HSE06 hybrid DFT run on hexagonal KScO2 [P6_3/mmc, #194] finished: theoretical smallest direct gap = 6.028 eV
GGA-PBEsol run on orthorhombic HgInF5 [Cmcm, #63] finished: mean electron effective mass = 0.41 electron masses
GGA-PBEsol run on ScZn2SbO6 [R3], +1.2% uniaxial strain along [0001] finished: energy relative to the unstrained cell = 0.938 meV/atom, uniaxial stress, positive in tension = 2.275 GPa
DFT-LDA run on rhombohedral MgScS2 [R-3m, #166] finished: formation energy = -1.76 eV per atom
r²SCAN+D3(BJ) run on α-AuO2F6 finished: longest distance from O to its first shell of neighbours = 1.135 Å
TASK run on AuCuIn2O4 [P-6m2], at 4 GPa finished: theoretical smallest direct gap = 1.678 eV
GGA-PBEsol run on trigonal ordered ZnS0.5Se0.5 [P3m1, #156], -0.5% biaxial strain in the (0001) plane finished: lowest optical phonon at the zone centre (negative if imaginary) = 59.28 cm⁻¹, mean lattice thermal conductivity at 300 K = 17.37 W/(m K), lattice thermal conductivity across the c axis at 300 K = 17.72 W/(m K), lattice thermal conductivity along the c axis at 300 K = 16.66 W/(m K), mean lattice thermal conductivity at 300 K with a single isotope of each element = 18.21 W/(m K)
r2SCAN meta-GGA run on PbHfO3 [R3m], -0.75% biaxial strain in the (0001) plane finished: energy relative to the unstrained cell = 1.671 meV/atom, mean in-plane stress, positive in tension = -2.315 GPa
r2SCAN meta-GGA run on VPd3 [Pm-3m], +2.25% uniaxial strain along [111] (remark: not the ground state; doubtful) finished: net magnetic moment = 0.36 μB per atom
GGA-PBEsol run on Mg3Pd6Ag2Au [C2/m] (remark: without LO-TO splitting) finished: highest zone-center phonon frequency = 253 cm⁻¹
HSE06 hybrid DFT run on monoclinic CuPt2Si [C2/m, #12] (remark: doubtful: it includes the strain energy of another functional's geometry) finished: formation energy = -0.54 eV per atom
PET-MAD-S 1.6 (machine-learned potential) run on cubic Mg3NBi [Pm-3m, #221] finished: volume = 17.0 Å³ per atom